Simulation summary

1. hexagonal lanthanum oxide (space group P3̄m1): DFT (r2SCAN) max. principal κL (300 K, BTE, r2SCAN) 4.07 W m⁻¹ K⁻¹